With HSE06 hybrid DFT, we obtain for the complex formed by substitutional Ca on the Al site and an O-site vacancy in α-Al2O3 (charge +2, spin 1/2, about C1 symmetry, nucleus: O with 4 Al at 1.86 to 2.00 Å, 2.61 Å from the atom with the most spin) a ¹⁷O principal hyperfine coupling constant (smallest in magnitude) of 2.92 MHz, an intermediate-magnitude principal value of the ¹⁷O hyperfine tensor of 2.96 MHz, a ¹⁷O A-tensor eigenvalue of largest magnitude of -12.5 MHz and a core-polarization contribution to the ¹⁷O isotropic hyperfine coupling constant of 3.94 MHz.
With HSE06 hybrid DFT, we obtain for the complex formed by substitutional F on the O site and substitutional Ti on the Hf site in monoclinic HfO2 (charge 0, spin 1/2, on the O site with 3 Hf at a mean 2.08 Å, about C1 symmetry, nucleus: O with 1 Ti at 2.12 Å and 3 Hf at 2.12 to 2.22 Å, 2.12 Å from the atom with the most spin) a ¹⁷O principal hyperfine coupling constant (smallest in magnitude) of -0.68 MHz, an intermediate-magnitude principal value of the ¹⁷O hyperfine tensor of 3.23 MHz, a ¹⁷O A-tensor eigenvalue of largest magnitude of 4.24 MHz and a core-polarization contribution to the ¹⁷O isotropic hyperfine coupling constant of -0.10 MHz.